Calculated properties

HSE06@PBE predicts that the (11-20) surface of MgZnSe2 (R3m) (8.2 Å film) has a calculated VBM–CBM gap of 3.25 eV.
As measured, bulk SiO2 (phase not stated) has a band gap of 9.1 eV (298 K). HSE06@PBE predicts that the (010) surface of SiO2 (Cc) (13.1 Å film) has a calculated VBM–CBM gap of 3.56 eV.